crystal  space group  functional  minimum Sc–F interatomic distance [Å]  minimum K–F interatomic distance [Å]
K<sub>3</sub>ScF<sub>6</sub>  P2<sub>1</sub>/c, no. 14  r²SCAN  2.02  2.56